The reaction [C2H5O]* + MoCl5 → Cl* + [C2H5O]MoCl4 at a full inhibitor layer of ethanol (bound by EtOH + OH* → C2H5O* + H2O; 5.6 per nm²), less one molecule per cell, on Cu2O(100) with 5.6 bridging OH per nm² (a model of copper's native oxide) (1.43 nm² cell, gas at 10 Pa) was studied in transition-state theory on rev-vdW-DF2//r2SCAN+rVV10 (remark: not checked against measurements; from a constrained structure, not a true saddle; in the adsorbed product the ligand only bridges to the surface; other bonds change too; with estimated vibrations), where its log10 of the net rate per site in s⁻¹ at 250 °C, ignoring competing reactions equals 3.8, its log10 of the net rate per site in s⁻¹ at 400 °C, ignoring competing reactions equals 3.1 and its log10 of the net rate per site in s⁻¹ at 550 °C, ignoring competing reactions equals 2.6.
Within transition-state theory on r2SCAN+rVV10, the reaction HfCl4 → HfCl3* + Cl* at a full inhibitor layer of 1,2,4-triazole (bound by triazole → C2H3N3*; 2.7 per nm²), less one molecule per cell, on clean W(110) (1.48 nm² slab cell, gas phase at 10 Pa) (remark: not checked against measurements; an unconfirmed saddle; the product can fall back, so it assumes a further step that takes 1 s; with estimated vibrations) is found to have a log10 of the net rate per site in s⁻¹ at 150 °C, ignoring competing reactions of -1.3, a log10 of the net rate per site in s⁻¹ at 250 °C, ignoring competing reactions of -1.0 and a log10 of the net rate per site in s⁻¹ at 350 °C, ignoring competing reactions of -0.7.
Within transition-state theory on ωB97M-V//r2SCAN+rVV10, the reaction C6H5S* + H2 → PhSH + H* at a full inhibitor layer of benzenethiol (bound by PhSH + OH* → C6H5S* + H2O; 2.7 per nm²) on amorphous Al2O3 with 7.2 OH per nm² (1.11 nm² cell, gas at 10 Pa) (remark: r2SCAN+rVV10 missed its lab check on layers' densities and losses; a higher saddle may lie on the way; includes a surface proton's move; one patch of a glass that a learned potential made; other bonds change too; the loss may only thin the layer; the reference surface relaxed to a lower form; the slab has a lower form) is found to have a log10 of the net rate per site in s⁻¹ at 150 °C, ignoring competing reactions of -14.8, a log10 of the net rate per site in s⁻¹ at 250 °C, ignoring competing reactions of -11.5, a log10 of the net rate per site in s⁻¹ at 350 °C, ignoring competing reactions of -9.3 and a log10 of the net rate per site in s⁻¹ at 450 °C, ignoring competing reactions of -7.7.
The reaction Ru(tmm)(CO)3 → Ru(tmm)(CO)2* + CO (Ru(tmm)(CO)3 = tricarbonyl(trimethylenemethane)ruthenium) at a full inhibitor layer of acetylacetone (enol) (bound by Hacac + OH* → C5H7O2* + H2O; 3.1 per nm²), less one molecule per cell, on amorphous Ta2O5 surface with an OH density of 4.7 nm⁻² (1.27 nm² slab cell, gas phase at 10 Pa) was studied in transition-state theory on ωB97M-V//r2SCAN+rVV10 (remark: not checked against measurements; an unconfirmed saddle; one patch of a glass that a learned potential made; the slab has a lower form; with estimated vibrations), where its log10 of the net rate per site in s⁻¹ at 150 °C, ignoring competing reactions equals -7.2, its log10 of the net rate per site in s⁻¹ at 250 °C, ignoring competing reactions equals -5.8 and its log10 of the net rate per site in s⁻¹ at 350 °C, ignoring competing reactions equals -4.7.
The reaction O-H* + HfCp2Cl2 → O-Hf(C5H5)Cl2* + CpH (HfCp2Cl2 = dichlorobis(cyclopentadienyl)hafnium) at a full inhibitor layer of bis(dimethylamino)dimethylsilane (bound by SiMe2(NMe2)2 + H* → SiC4H12N* + C2H7N; 2.1 per nm²) on amorphous SiO2 with 4.1 OH per nm² (1.45 nm² cell, gas at 10 Pa) was studied in transition-state theory on rev-vdW-DF2//r2SCAN+rVV10 (remark: not checked against measurements; one patch of a glass that a learned potential made; the slab has a lower form; with estimated vibrations), where its log10 of the net rate per site in s⁻¹ at 150 °C, ignoring competing reactions equals -23.1, its log10 of the net rate per site in s⁻¹ at 250 °C, ignoring competing reactions equals -19.3 and its log10 of the net rate per site in s⁻¹ at 350 °C, ignoring competing reactions equals -16.7.
The reaction Mo(NtBu)2(NMe2)2 → Mo(NtBu)(NMe2)2* + NtBu* (Mo(NtBu)2(NMe2)2 = bis(tert-butylimido)bis(dimethylamido)molybdenum) at a full inhibitor layer of acetic acid (bound by AcOH → C2H3O* + O* + ½ H2; 3.9 per nm²), less one molecule per cell, on clean Mo(110) (1.54 nm² slab cell, gas phase at 10 Pa) was studied in transition-state theory on r2SCAN+rVV10 (remark: not checked against measurements; from a constrained structure, not a true saddle; the inhibitors move aside, over an unknown barrier; with estimated vibrations), where its log10 of the net rate per site in s⁻¹ at 150 °C, ignoring competing reactions equals -9.3, its log10 of the net rate per site in s⁻¹ at 250 °C, ignoring competing reactions equals -8.7 and its log10 of the net rate per site in s⁻¹ at 350 °C, ignoring competing reactions equals -8.3.
The reaction Hf(NMe2)4 → Hf(NMe2)3* + NMe2* (Hf(NMe2)4 = tetrakis(dimethylamido)hafnium) at a full inhibitor layer of butylphosphonic acid (bound by BuPO3H2 → PC4H10O3* + ½ H2; 5.7 per nm²) on bare Ru(0001) (1.57 nm² cell, gas at 10 Pa) was studied in transition-state theory on rev-vdW-DF2//r2SCAN+rVV10 (remark: not checked against measurements; a structure isn't fully relaxed; a surface atom is drawn up, over an unknown barrier; from a constrained structure, not a true saddle; the final products' energy is unknown; the reference layer relaxed to a lower form; with estimated vibrations), where its log10 of the net rate per site in s⁻¹ at 150 °C, ignoring competing reactions equals -73.9, its log10 of the net rate per site in s⁻¹ at 250 °C, ignoring competing reactions equals -61.1 and its log10 of the net rate per site in s⁻¹ at 350 °C, ignoring competing reactions equals -52.3.
Within transition-state theory on HSE06-D3(BJ)//r2SCAN+rVV10, the reaction N-H* + SiMe2Cl2 → N-SiMe2Cl* + HCl (SiMe2Cl2 = dichlorodimethylsilane) on NH2/NH-terminated amorphous Si3N4 (4.3 NH2/nm², 4.3 NH/nm²) (1.16 nm² slab cell, gas phase at 10 Pa) (remark: r2SCAN+rVV10 missed its lab check on sticking probabilities; its edge-sharing tetrahedra may be unusually reactive; one patch of a glass that a learned potential made; other bonds change too; the adsorbed by-product has given its proton to another atom; the slab has a lower form) is found to have a log10 of the net rate per site in s⁻¹ at 150 °C, ignoring competing reactions of -0.5, a log10 of the net rate per site in s⁻¹ at 250 °C, ignoring competing reactions of -0.6, a log10 of the net rate per site in s⁻¹ at 350 °C, ignoring competing reactions of -0.6 and a log10 of the net rate per site in s⁻¹ at 450 °C, ignoring competing reactions of -0.6.
Within transition-state theory on optB88-vdW//r2SCAN+rVV10, the reaction O-[C3H9Si]* + HfCl4 → O-HfCl3* + [C3H9Si]Cl at a full inhibitor layer of (dimethylamino)trimethylsilane (bound by SiMe3(NMe2) + H* → SiC3H9* + C2H7N; 2.5 per nm²) on model Ru native oxide: disordered RuO2 overlayer on Ru(0001), 3.8 OH per nm² (1.57 nm² slab cell, gas phase at 10 Pa) (remark: not checked against measurements; its electronic state is in doubt; one patch of a glass that a learned potential made; with estimated vibrations) is found to have a log10 of the net rate per site in s⁻¹ at 150 °C, ignoring competing reactions of -27.4, a log10 of the net rate per site in s⁻¹ at 250 °C, ignoring competing reactions of -22.5 and a log10 of the net rate per site in s⁻¹ at 350 °C, ignoring competing reactions of -19.2.
The reaction [C2H5O]* + MoO2Cl2 → Cl* + [C2H5O]MoO2Cl at a full inhibitor layer of ethanol (bound by EtOH → C2H5O* + H*; 5.1 per nm²) on pristine C54-TiSi2(001) (1.57 nm² slab cell, gas phase at 10 Pa) was studied in transition-state theory on optB88-vdW//r2SCAN+rVV10 (remark: not checked against measurements; from a constrained structure, not a true saddle; other bonds change too; the slab has a lower form; the top may be a constrained point on the way into the layer; with estimated vibrations), where its log10 of the net rate per site in s⁻¹ at 250 °C, ignoring competing reactions equals -1.2, its log10 of the net rate per site in s⁻¹ at 400 °C, ignoring competing reactions equals -1.2 and its log10 of the net rate per site in s⁻¹ at 550 °C, ignoring competing reactions equals -1.1.
The reaction [C5H7O2]* + MoOCl4 → Cl* + [C5H7O2]MoOCl3* at a full inhibitor layer of acetylacetone (enol) (bound by Hacac → C5H7O2* + ½ H2; 3.4 per nm²) on clean TiN(100) (1.78 nm² slab cell, gas phase at 10 Pa) was studied in transition-state theory on rev-vdW-DF2//r2SCAN+rVV10 (remark: not checked against measurements; each molecule is taken to wait as the bound ion; from a constrained structure, not a true saddle; in the adsorbed product the ligand only bridges to the surface; its electronic state is in doubt; the adsorbed precursor is ionized, so this holds only at about one per cell; the product can fall back, so it assumes a further step that takes 1 s; the top may be a constrained point on the way into the layer; with estimated vibrations), where its log10 of the net rate per site in s⁻¹ at 250 °C, ignoring competing reactions equals -26.9, its log10 of the net rate per site in s⁻¹ at 400 °C, ignoring competing reactions equals -21.3 and its log10 of the net rate per site in s⁻¹ at 550 °C, ignoring competing reactions equals -18.0.
The reaction O-H* + MoO2Br2 → O-MoO2Br* + HBr on amorphous MoO3 with 4.1 OH per nm² (a model of molybdenum's native oxide) (1.46 nm² cell, gas at 10 Pa) was studied in transition-state theory on HSE06-D3(BJ)//r2SCAN+rVV10 (remark: r2SCAN+rVV10 missed its lab check on sticking probabilities; an upper limit; from a constrained structure, not a true saddle; one patch of a glass that a learned potential made; with estimated vibrations), where its log10 of the net rate per site in s⁻¹ at 150 °C, ignoring competing reactions equals -4.1, its log10 of the net rate per site in s⁻¹ at 250 °C, ignoring competing reactions equals -3.6, its log10 of the net rate per site in s⁻¹ at 350 °C, ignoring competing reactions equals -3.1 and its log10 of the net rate per site in s⁻¹ at 450 °C, ignoring competing reactions equals -2.8.
Within transition-state theory on r2SCAN+rVV10, the reaction HfCp(NMe2)3 → C11H22HfN3* + H* (by C-H scission; HfCp(NMe2)3 = (cyclopentadienyl)tris(dimethylamido)hafnium) at a full inhibitor layer of hexanethiol (bound by HexSH → C6H13S* + ½ H2; 6.1 per nm²), less one molecule per cell, on clean Cu(111) (1.48 nm² slab cell, gas phase at 10 Pa) (remark: not checked against measurements; a lower path may exist; a surface atom is drawn up, over an unknown barrier; from a constrained structure, not a true saddle; the final products' energy is unknown; with estimated vibrations) is found to have a log10 of the net rate per site in s⁻¹ at 150 °C, ignoring competing reactions of -46.8, a log10 of the net rate per site in s⁻¹ at 250 °C, ignoring competing reactions of -38.3 and a log10 of the net rate per site in s⁻¹ at 350 °C, ignoring competing reactions of -32.6.
Within transition-state theory on rev-vdW-DF2//r2SCAN+rVV10, the reaction HfCl4 → HfCl3* + Cl* at a full inhibitor layer of butanethiol (bound by BuSH + OH* → C4H9S* + H2O; 5.7 per nm²), less one molecule per cell, on wurtzite CoO(0001) with 5.7 bridging OH per nm² (a model of native cobalt oxide) (1.40 nm² slab cell, gas phase at 10 Pa) (remark: not checked against measurements; from a constrained structure, not a true saddle; in the adsorbed product the ligand only bridges to the surface; other bonds change too; the top may be a constrained point on the way into the layer; this method nearly closes the oxide's gap; with estimated vibrations) is found to have a log10 of the net rate per site in s⁻¹ at 150 °C, ignoring competing reactions of -9.7, a log10 of the net rate per site in s⁻¹ at 250 °C, ignoring competing reactions of -8.2 and a log10 of the net rate per site in s⁻¹ at 350 °C, ignoring competing reactions of -8.7.
Within transition-state theory on rev-vdW-DF2//r2SCAN+rVV10, the reaction C4H12NOSi* + H2 → C4H13NOSi + H* at a full inhibitor layer of bis(dimethylamino)dimethylsilane (bound by SiMe2(NMe2)2 + H* → SiC4H12N* + C2H7N; 1.7 per nm²) on amorphous HfO2 with 6.7 OH per nm² (1.19 nm² cell, gas at 10 Pa) (remark: r2SCAN+rVV10 missed its lab check on layers' densities and losses; one patch of a glass that a learned potential made) is found to have a log10 of the net rate per site in s⁻¹ at 150 °C, ignoring competing reactions of -20.2, a log10 of the net rate per site in s⁻¹ at 250 °C, ignoring competing reactions of -14.7, a log10 of the net rate per site in s⁻¹ at 350 °C, ignoring competing reactions of -11.0 and a log10 of the net rate per site in s⁻¹ at 450 °C, ignoring competing reactions of -8.6.
The reaction N-H* + Ru(dmpd)2 → N-Ru(dmpd)* + Hdmpd (Ru(dmpd)2 = bis(2,4-dimethylpentadienyl)ruthenium) on AlN(0001), with NH2 on three in four of the top Al atoms and NH3 on the rest (1.00 nm² cell, gas at 10 Pa) was studied in transition-state theory on rev-vdW-DF2//r2SCAN+rVV10 (remark: this method missed its lab check on sticking probabilities; a lower path may exist; an upper limit; the polar slab has an unscreened field), where its log10 of the net rate per site in s⁻¹ at 150 °C, ignoring competing reactions equals -25.3, its log10 of the net rate per site in s⁻¹ at 250 °C, ignoring competing reactions equals -20.7, its log10 of the net rate per site in s⁻¹ at 350 °C, ignoring competing reactions equals -17.5 and its log10 of the net rate per site in s⁻¹ at 450 °C, ignoring competing reactions equals -15.1.
The reaction O-H* + HfCp(NMe2)3 → O-Hf(C5H5)(NMe2)2* + HNMe2 (HfCp(NMe2)3 = (cyclopentadienyl)tris(dimethylamido)hafnium) on hydroxylated (-111) surface of monoclinic ZrO2, with 4.5 bridging OH groups per nm² (1.33 nm² slab cell, gas phase at 10 Pa) was studied in transition-state theory on optB88-vdW//r2SCAN+rVV10 (remark: r2SCAN+rVV10 missed its lab check on sticking probabilities; a lower, reacted state exists; includes a rearrangement of the surface), where its log10 of the net rate per site in s⁻¹ at 150 °C, ignoring competing reactions equals 4.1, its log10 of the net rate per site in s⁻¹ at 250 °C, ignoring competing reactions equals 4.0, its log10 of the net rate per site in s⁻¹ at 350 °C, ignoring competing reactions equals 3.3 and its log10 of the net rate per site in s⁻¹ at 450 °C, ignoring competing reactions equals 2.2.
Within transition-state theory on r2SCAN+rVV10, the reaction MoCl5 → MoCl4* + Cl* at a full inhibitor layer of butanethiol (bound by BuSH + OH* → C4H9S* + H2O; 4.1 per nm²) on model native oxide of W: a-WO3, 4.1 OH nm⁻² (1.46 nm² slab cell, gas phase at 10 Pa) (remark: not checked against measurements; from a constrained structure, not a true saddle; one patch of a glass that a learned potential made; the product can fall back, so it assumes a further step that takes 1 s; with estimated vibrations) is found to have a log10 of the net rate per site in s⁻¹ at 250 °C, ignoring competing reactions of -6.3, a log10 of the net rate per site in s⁻¹ at 400 °C, ignoring competing reactions of -7.9 and a log10 of the net rate per site in s⁻¹ at 550 °C, ignoring competing reactions of -8.9.